First-principles data

| compound | symmetry | method | rigidity modulus [GPa] | Young's modulus [GPa] |
|---|---|---|---|---|
| Sc3AsS | Pnma | r2SCAN | 57 | 141 |
| Ni$_{25}$Si$_9$ | P$\bar{3}$ | r2SCAN | 71 | 193 |
| TlAl7Te16O44 | P1 | r2SCAN | 34 | 85 |
| Sc$_6$SeS$_5$ | C2/m | r2SCAN | 57 | 143 |
| CaAg2Se2 | P-3m1 | r2SCAN | 24 | 63 |
| BaGa$_2$O$_4$ | P2$_1$/c | r2SCAN | 35 | 92 |
| Ho$_3$CoO$_6$ | Cmc2$_1$ | r2SCAN+U | 59 | 156 |
| In32CP31 | P-43m | r2SCAN+rVV10 | 31 | 81 |